Simulation summary

| formula | system | theory | remark | instantaneous penetration depth of the projectile at 22.5 fs [Å] | instantaneous penetration depth of the projectile at 27.7 fs [Å] | instantaneous penetration depth of the projectile at 59.8 fs [Å] | instantaneous penetration depth of the projectile at 138.5 fs [Å] | instantaneous penetration depth of the projectile at 276.7 fs [Å] | instantaneous penetration depth of the projectile at 363.2 fs [Å] |
|---|---|---|---|---|---|---|---|---|---|
| (2×1)-reconstructed silicon (100) surface with one chlorine atom bonded to each dimer atom | one impact of a neutral 25 eV F atom, normal incidence at 0 K, aimed 0.1 Å off the highest Si, the path missing an Cl 1.9 Å above the top by 0.75 Å and a top-level Si by 0.10 Å, z measured downward from the host's highest atom, negative above it | r²SCAN molecular dynamics | one trajectory, not a mean | -2.17 | -1.84 | -0.53 | 0.38 | -0.54 | -1.83 |